* amorphous InGaZnO4 (cooled at 270 K/ps), Ga atom (bonded to 4 O; to 5 O without the defect; 2.36 Å from the defect) at an O vacancy holding two H (charge 0; as two H on metals; the missing O was bonded to 2 In and 2 Ga; nearest metals Ga at 1.8 Å, In at 2.1 Å, Ga at 2.4 Å, In at 2.5 Å and In at 3.6 Å): LAK on r2SCAN geometries (remark: such values missed their lab check; a learned potential made the glass) NQCC C_Q for Ga-71 -15.1 MHz